{"compound": "Mg_Hf at the 180° domain wall on (100) in polar orthorhombic HfO2 (space group Pca2_1)", "system": "tetragonal mode flipped across the wall, polar layers aligned, charge state -2, fractional position (0, 0, 0) in the non-polar parent cell, 1 defect per 51 Å² of wall, O passing through the cation plane as the wall moves", "method": "HSE06 on r2SCAN+rVV10 geometries", "remark": "not checked against measurements; uncorrected for its images' field, which can attract the wall", "barrier for the wall to step through the defect (easier direction) [eV]": 0.033, "barrier for the wall to step through the defect (harder direction) [eV]": 0.534, "highest overall climb for the wall to pass the defect (easier direction) [eV]": 0.453, "highest overall climb for the wall to pass the defect (harder direction) [eV]": 0.534}